formula & symmetry & system & method & remark & result \\
\hline
surface step HfF4* + SiCl3* → HfF3* + SiCl3F* at the Si-terminated (210) surface of HfSi (axes b < c < a) & - & - & rev-vdW-DF2 & this method puts whole depositions too far uphill & reaction energy (each species adsorbed separately) 2.23 eV \\
HCHO* → HCO* + H* on Cp-precovered Ir(111) (1.9 Cp/nm²) & - & 1.61 nm² surface supercell & r2SCAN+rVV10//rev-vdW-DF2 & the same calculation in rev-vdW-DF2 missed its lab check on clean surfaces' barriers; the layer has a lower arrangement that the search missed; the saddle is mainly another motion than the bond's breaking & activation barrier from the adsorbed reactant 0.16 eV; reverse activation barrier from the separately adsorbed products 0.83 eV \\
F adsorbed on clean Rh(111), coverage 1.3 nm⁻² & - & reaction HF(g) → F(surface) + 1/2 H2(g), surface unit cell of 0.75 nm² & RPBE//r2SCAN+rVV10 & r2SCAN+rVV10 missed its lab check; its electronic state is in doubt; r2SCAN+rVV10's magnetism here may be an artefact & mean reaction energy (from zero up to this coverage) 0.49 eV \\
post-reaction complex of the ligand exchange ReCl5 + AlH(CH3)2 → ReHCl4 + Al(CH3)2Cl in the gas phase & - & S = 1 & PBE0-D3(BJ)//ωB97X-D3(BJ) & not checked against measurements; strong spin-orbit coupling is left out & enthalpy at 298 K relative to the separated reactants -215.8 kJ/mol \\
SiO2/GaN system (polar GaN orientations) & - & N atom (bonded to 1 Si at 1.88 Å and 3 Ga at 1.89 to 1.97 Å; bonded to the added Si; 1.6 Å into the GaN from the interface at the Ga face (0001) of GaN) at a Ga dangling bond (backed by three N) with Si in place of the Ga (charge 0; 0.6 Å into the GaN from the interface at the Ga face (0001) of GaN) in a stack & PBEsol ΔSCF on HSE06 geometries & atoms' shifts narrowly missed their lab check; one small model of the interface & core-level N 1s binding-energy shift (relative to the same atom without the defect) 0.14 eV; initial-state part of the N 1s shift (relative to the same atom without the defect) 0.25 eV; final-state (screening) part of the N 1s shift (relative to the same atom without the defect) -0.11 eV \\
freestanding Hf0.5Zr0.5O2 membrane with (111) faces and 3 cation layers, derived from the polar oIII polymorph (Pca2_1) & - & c-axis polarization, plane-by-plane Hf/Zr alternation, top and bottom each with 4 × (2 F in place of one O) per 45 Å² cell & r2SCAN+rVV10 & not checked against measurements; includes the effect of the field from its faces' net charge; it may have no barrier to the lower form; only metastable & excess energy per surface area (mean of both faces, relative to the crystal and free HF and H2O at 0 K) -0.915 J/m²; energy relative to the bulk monoclinic (P21/c) phase and free HF and H2O at 0 K -393.6 meV per cation; energy above the lowest structure found for this film 81 meV per cation \\
aqueous cleavage of the Si-P bond of SiF3-PH2 (a cluster model of phosphorus-doped silicon) by HF & - & 1 M etchant, 3 more waters treated explicitly, associative channel & ωB97M-V/SMD//B3LYP-D4 & this method missed its lab check & electronic energy of the third intermediate relative to the separated reactants (adduct) -115.3 kJ/mol; electronic energy of the fourth transition state relative to the separated reactants (Si-P breaks and H transfer) -105.5 kJ/mol; electronic energy of the product complex relative to the separated reactants -143.1 kJ/mol \\
amorphous In-Ga oxide (In:Ga = 1:5) & - & O atom (neighbours Ga at 1.80 Å (which has 4 O), Ga at 1.90 Å (5 O), Ga at 2.10 Å (5 O)), defect-free, quenched sample 4, 1 eV broadening, energy scale calibrated to ZnO's measured peak & LAK with a full core hole on r2SCAN geometries & not checked against measurements; a learned potential made the glass & peak cross-section of the O K-edge absorption (1st of 2 peaks) 0.90 Mb; peak cross-section of the O K-edge absorption (2nd of 2 peaks) 1.05 Mb \\
the gas-phase protolysis HfF4 + CH3CH(CH3)OH → Hf(CH3CH(CH3)O)F3 + HF & - & - & ωB97X-D3(BJ) & - & activation entropy at 298 K and 1 bar (from separated reactants, singlet path) -169.6 J/(mol K); zero-point contribution to the activation enthalpy (from separated reactants, singlet path) -1.7 kJ/mol \\
wurtzite GaN & P63mc & Al on Ga's site next to Fe on Ga's site, charge 0, spin 5/2, about C1 symmetry, nucleus: Ga with 4 N at 1.95 Å, 3.2 Å from the atom with the most spin & hybrid DFT (HSE06) & the isotropic part lacks core polarization & principal ⁶⁹Ga hyperfine value (smallest in size) 5.05 MHz; principal ⁶⁹Ga hyperfine value (middle in size) 5.82 MHz; principal ⁶⁹Ga hyperfine value (largest in size) 8.26 MHz \\
Ru(0001), with a quarter layer of O in hcp hollows (2×2) & - & band of the umbrella of CH3 bonded to Ru (one mode per cell) at the reacting site after the step InMe3 → InMe2* + Me*, 1.0 nm² cell & r2SCAN+rVV10 & such values missed their lab check in r2SCAN+rVV10; the product may have lower forms & harmonic wavenumber 1086 cm-1; harmonic wavenumber with D in place of H 835 cm-1 \\
aqueous-phase OH⁻ attack cleaving the Ti–N linkage of the TiF3-NH2 cluster representing an oxidized titanium nitride surface & - & hydrolysis in 1 M etchant with 3 extra explicit solvent waters & r2SCAN-D4/SMD//B3LYP-D4 & this method missed its lab check; includes the metal's uptake of water; the metal may hold too few waters & Gibbs energy of the reactant complex relative to the separated reactants (25 °C) -150.6 kJ/mol; Gibbs energy of the transition state relative to the separated reactants (Ti-N breaks, 25 °C) -122.1 kJ/mol; Gibbs energy of the product complex relative to the separated reactants (25 °C) -148.3 kJ/mol \\